At the HSE level, a Be interstitial defect in c-silicon (charge +1, spin 1/2, about D3d symmetry, nucleus: Be with 6 Si at 2.29 to 2.30 Å, part of the defect and with the most spin) shows an isotropic hyperfine coupling constant for ⁹Be of -13.9 MHz, an axial hyperfine constant (A∥ − a_iso)/2 of the ⁹Be nucleus of -3.92 MHz, a ⁹Be quadrupole coupling constant of 0.24 MHz, a spin density integrated over the atom's Voronoi cell of 0.357 electrons, a spin-up minus spin-down s occupation in the atom's PAW sphere of 0.012 electrons and a PAW-sphere p spin population of the atom of 0.122 electrons.
According to PBEsol on HSE06 geometries, Al on Ga's site next to Be on Ga's site in β-Ga2O3 [C2/m] (charge +1, spin 1, on the Ga site with 4 O at a mean 1.84 Å and the Ga site with 6 O at a mean 2.00 Å, about C1 symmetry, nucleus: Be with 4 O at 1.59 to 1.80 Å, part of the defect, 1.8 Å from the atom with the most spin) has an isotropic hyperfine coupling constant for ⁹Be of 2.45 MHz, an axial hyperfine constant (A∥ − a_iso)/2 of the ⁹Be nucleus of 0.41 MHz, a ⁹Be quadrupole coupling constant of -0.77 MHz and a spin density integrated over the atom's Voronoi cell of -0.012 electrons.
At the HSE level, a defect pair of Si-site Be and C-site F in 4H-silicon carbide [P63mc] (4H polytype, charge 0, spin 1/2, on the hexagonal site of Si and the quasi-cubic site of C, about C1 symmetry, nucleus: Be with 3 C at 1.79 to 1.80 Å, part of the defect, 3.58 Å from the atom with the most spin) (remark: this charge is never the stable one) shows an isotropic hyperfine coupling constant for ⁹Be of -0.29 MHz, an axial hyperfine constant (A∥ − a_iso)/2 of the ⁹Be nucleus of -0.39 MHz, a ⁹Be quadrupole coupling constant of 2.26 MHz, an EFG asymmetry parameter η of 0.01, a spin density integrated over the atom's Voronoi cell of 0.021 electrons and a PAW-sphere p spin population of the atom of 0.006 electrons.